Calculated properties

* aqueous [CeF2(OH)(H2O)5]⁺, dodecahedral, singlet: B3LYP-D4/C-PCM with no outer waters bond length from Ce to F 2.126 Å, bond length from Ce to hydroxide 2.122 Å, shortest bond length from Ce to water 2.546 Å, longest bond length from Ce to water 2.617 Å